Ta$_3$Mo$_2$Ni$_2$C$_3$ (space group No. 139) by r²SCAN => density 12.24 g/cm³, cohesive energy 7.10 eV/atom, states at Fermi level 0.47 per eV per atom
Ag$_2$AuAsS$_4$ (space group No. 31) by r2SCAN+rVV10 => volume 21.7 Å³ per atom
PbMnO(BO$_3$) (space group No. 62) by r²SCAN => formation energy -2.09 eV per atom
Sc$_2$In$_3$Pb$_3$ (space group No. 47) by r²SCAN => density 8.74 g/cm³, energy above competing phases 70 meV/atom, cohesive energy 3.22 eV/atom, states at Fermi level 0.48 per eV per atom